First-principles data

Calculations on Ti2GeC MAX phase (space group P63/mmc) with AM05 yield a sound velocity, longitudinal of 7.51 km/s, a transverse sound velocity v_t of 4.51 km/s and a Θ_D of 631 K. Experiment gives it a Debye temperature of 625 K (211 MAX phase, calorimetric).